* NbSn2S4Se2 in C2/m, sheet, 1 layer: optB88-vdW density of states within about 0.2 eV of the Fermi energy 0.244 states/eV per atom
* YSc4InN6 in Pm, Pb substituting for Sc (site 2 of 4), 1 in 16: r²SCAN substitution energy E_sub 7.1 eV
* B2 W0.5Mo0.5 in Pm-3m, #221, substitutional Ta on the W site (Ta_W), site fraction 1/16: GGA-PBEsol density of states within about 0.4 eV of the Fermi energy 0.528 states/eV per atom
* LaAuN in P4/nmm, (100) surface, 3.6 Å film: TM (remark: doubtful: it includes the strain energy of another functional's geometry) specific surface energy 1.2 J/m^2
* RuCrP2 in Pmc21, (110) surface, 8.1 Å film: SevenNet-l3i5 (machine-learned potential) specific surface energy 1.5 J/m^2
* Ta2Mo2C3(001) slab in C2/m, #12, 5.2 Å thick film: HSE workfunction 4.0 eV
* BaLaF5 in C2/c, #15: HSE cell parameter a 4.537 Å, unit cell dimension b 16.81 Å, c 6.154 Å
* Y3Pt2AuZn3(10-10) slab in P-62m, #189, 18.9 Å thick film: GGA-PBEsol workfunction 3.3 eV